Calculated properties

* BaHo2NiO5 in Immm: r2SCAN+U bulk modulus K 150 GPa
* Ho2Cu4As5 in I4/mmm: r2SCAN+rVV10 crystallographic density Dx 8.36 g cm⁻³, energy above the convex hull of competing phases 17 meV atom⁻¹, D(EF) 0.26 per eV per atom
* AgInGeS4 in I-4: r2SCAN+rVV10 enthalpy of formation -0.48 eV/atom
* Na2ZnSiTe4 in I-42m: AMSET without the carriers' screening of phonons (r2SCAN's bands fitted to HSE06's, with spin-orbit coupling) μh (AMSET, 900 K) 5 cm²/Vs, maximum p-type power factor at 900 K from AMSET 10.6 μW/(cm K²), AMSET thermopower at 900 K for 10¹⁹ cm⁻³ hole doping 502 μV/K, ZT_max (p-type, T = 900 K, κph assumed) 0.68, AMSET-calculated p-type mobility at 900 K along the axis with the second-highest mobility 5 cm²/Vs, Fröhlich scattering rate for holes in the pristine material at 900 K 408.0 per ps
* Na7Cd2(20-23) surface in P-3m1: r2SCAN+rVV10 E_surf 0.33 J m⁻²
* CdInAsS in R3m: vdW-DF-cx magnetization M 0.00 μB/atom
* LiMgAg3 in P21/m, (10-1) surface: r2SCAN meta-GGA E_surf 0.89 J m⁻²
* hexagonal Y2O2S in P-3m1: r2SCAN0 magnetization M 0.00 μB/atom